Calculated properties

r²SCAN gives Cr7Ge in Pm-3 (-1% biaxial strain in the (111) plane) a cell volume per atom of 12 A^3/atom.